Within r2SCAN meta-GGA, the recoil ejection of H from the surface of initially bare Si(100), with buckled dimers (p(2×2)), then modified (added HF: 0.8 per nm²) (kick along the outward normal to the H atom, which has 1 H-Si bond to the surface and lies 0.07 Å below the highest atom, 1.18 nm² cell at 0 K) (remark: Bader's method divides the host's own bonds unreliably) is found to have an average QTAIM charge of the Si atoms directly bonded to it before the impulse of 0.64 e.